[optB86b-vdW on r2SCAN geometries] Cu (space group Fm-3m), Be on Cu's site (remark: not checked against measurements): solution energy (against bulk Be) = 0.08 eV